{"formula": "(101̄4)-oriented CoCl₂ surface", "case": "reaction Co(HCOO)* + Cl* → Co vacancy + CoCl(HCOO)(g) at a top Co atom (originally bonded to 5 Cl), 1.49 nm² supercell", "xc": "r2SCAN+rVV10", "remark": "not checked against measurements", "desorption energy of the volatile etch product [eV]": 2.91}